DFT results

compound	space group	case	functional	remark	result
SiV2MoO10	P-4, no. 81	-	vdW-DF-C09	doubtful	average electron effective mass 1.95 m0
Mo3TiSe3Te5	P3m1, no. 156	substitutional Br on the Se site (BrSe) (site 3 of 3), 1 out of 9	MACE-MPA-0 (machine-learned potential)	doubtful: it includes the strain energy of another functional's geometry	substitution energy E_sub 0.73 eV
SnHf2Se6	P-3m1, no. 164	substitutional P on the Se site (PSe) (site 1 of 3), 1 out of 24	r²SCAN+D3(BJ)	doubtful	total spin magnetic moment of the cell 0.333 Bohr magnetons; maximum local spin moment 0.048 Bohr magnetons
InZrCN	P4/mmm	(110) surface, 9.3 Å film	PBE	-	density of states within about 0.2 eV of the Fermi energy 0.214 states/eV per atom